Calculated properties

formula; space group; case; functional; remark; result
Cd3STe2; Imm2, No. 44; -1% biaxial strain in the (001) plane; AM05; without LO-TO splitting; ω_max(Γ) 278 cm-1
BaSrCdAs2; Cmc21, No. 36; -; LC-ωPBE; -; calculated bandgap energy 5.48 eV
AgAu2TeSe3I; Cm, No. 8; -1.5% uniaxial strain along [001]; r²SCAN+SOC; -; atomic volume 29.1 Å³ per atom
SnGe7C4; P3m1, No. 156; +0.5% uniaxial strain along [11-20]; PET-MAD-S 1.6 (machine-learned potential); without LO-TO splitting; ω_max(Γ) 704 cm-1
NaCl-type GaN; -; -1% biaxial strain in the (111) plane; DFT-LDA; -; softest optical mode frequency at q = 0 (negative if unstable) 264.3 cm-1
B2PAs; P-4m2, No. 115; +4.5% shear strain between [100] and [001]; DFT-LDA; -; calculated smallest valence-to-conduction band gap at the same k-point 1.235 eV
InGaAsP; P-4m2, No. 115; -0.75% uniaxial strain along [001]; r²SCAN+D3(BJ)-ATM; -; "energy relative to the unstrained structure 0.309 meV per atom; tension-positive uniaxial stress -0.549 GPa"
ScRhPt2; P4/mmm, No. 123; +2% uniaxial strain along [100], other dimensions held; PET-OMat-S (machine-learned potential); without LO-TO splitting; ω_max(Γ) 222 cm-1
rhombohedral BaBiO3; R-3; +1.5% biaxial strain in the (11-20) plane; HSE03; doubtful: the cells may differ in a second way, such as a distortion that only some of them made, so their differences needn't come from the stated change; calculated bandgap energy 0.57 eV
Ta2MoN3; R32; +1% uniaxial strain along [0001]; r2SCAN meta-GGA; without LO-TO splitting; ω_max(Γ) 576 cm-1
BaPb2F6; Immm, No. 71; -; r2SCAN meta-GGA; -; "softest optical mode frequency at q = 0 (negative if unstable) 42.24 cm-1; average electronic part of the relative permittivity 2.847; direction-averaged n(0) 1.687"
In2GaAlAs4; P-4m2, No. 115; -; PET-OMat-S+D3(BJ) (machine-learned potential); -; "softest optical mode frequency at q = 0 (negative if unstable) 46.12 cm-1; lattice thermal conductivity at 300 K, averaged over x, y and z 15.64 W/(m·K); phonon thermal conductivity perpendicular to the c-axis at 300 K 16.96 W/(m·K); κL along the c axis at 300 K 13.01 W/(m·K); direction-averaged lattice contribution to the thermal conductivity at 300 K with every element isotopically pure 15.69 W/(m·K)"